Simulation summary

With PBEsol on HSE06 geometries, we obtain for substitutional O on the C site next to substitutional Sc on the Si site in 4H-carborundum (4H polytype, charge 0, spin 1/2, on the hexagonal site of C and the quasi-cubic site of Si, about C1 symmetry, nucleus: Si with 4 C at 1.87 to 1.89 Å, 2.92 Å from the atom with the most spin) (remark: the isotropic part lacks core polarization) an isotropic ²⁹Si hyperfine coupling a of -48.5 MHz and an axial ²⁹Si hyperfine coupling b (A∥ = a + 2b) of -2.95 MHz.

With PBEsol on HSE06 geometries, we obtain for substitutional Ta on the Si site in zinc-blende Si0.5Ge0.5 (an ordered alloy, charge 0, spin 1/2, about D2d symmetry, nucleus: Si with 4 Ge at 2.40 Å, 3.95 Å from the atom with the most spin, mean of 4 alike) (remark: the isotropic part lacks core polarization) an isotropic ²⁹Si hyperfine coupling a of -0.83 MHz and an axial ²⁹Si hyperfine coupling b (A∥ = a + 2b) of 0.33 MHz.

With PBEsol on HSE06 geometries, we obtain for Ge on Si's site next to S on Si's site in diamond cubic Si (Fd-3m) (charge +1, spin 1/2, about C3v symmetry, nucleus: Si with 3 Si at 2.35 Å and 1 Ge at 2.36 Å, 2.36 Å from the atom with the most spin, mean of 3 alike) (remark: the isotropic part lacks core polarization) an isotropic ²⁹Si hyperfine coupling a of 5.96 MHz and an axial ²⁹Si hyperfine coupling b (A∥ = a + 2b) of 0.31 MHz.

Calculations on substitutional Y on the Si site in beta-trisilicon tetranitride (P6_3/m) (charge -2, spin 1/2, about Cs symmetry, nucleus: Si with 4 N at 1.72 to 1.73 Å, 7.54 Å from the atom with the most spin) with DD-PBE0 on HSE06 geometries (remark: this charge is never the stable one; the isotropic part lacks core polarization) yield an isotropic ²⁹Si hyperfine coupling a of -10.0 MHz and an axial ²⁹Si hyperfine coupling b (A∥ = a + 2b) of -0.55 MHz.

With HSE06, we obtain for substitutional F on the O site next to a N antisite on the O site in Si2N2O (disilicon dinitride oxide) (Cmc2_1) (charge +1, spin 1/2, about Cs symmetry, nucleus: Si with 1 O at 1.62 Å and 3 N at 1.71 to 1.74 Å, 4.18 Å from the atom with the most spin, mean of 2 alike) (remark: the isotropic part lacks core polarization) an isotropic ²⁹Si hyperfine coupling a of -3.43 MHz and an axial ²⁹Si hyperfine coupling b (A∥ = a + 2b) of -0.54 MHz.

With DD-PBE0 on HSE06 geometries, we obtain for substitutional S on the O site next to substitutional Si on the Hf site in monoclinic hafnium(IV) oxide (charge +1, spin 1/2, on the O site with 4 Hf at a mean 2.20 Å, about C1 symmetry, nucleus: Si with 4 O at 1.66 to 1.83 Å and 1 S at 2.18 Å, part of the defect, 2.18 Å from the atom with the most spin) (remark: this charge is never the stable one; the isotropic part lacks core polarization) an isotropic ²⁹Si hyperfine coupling a of 7.77 MHz and an axial ²⁹Si hyperfine coupling b (A∥ = a + 2b) of 0.43 MHz.